First-principles data

formula	space group	functional	volume per atom [Å³ per atom]
ordered W0.5Mo0.5	Imma	PBE	15.9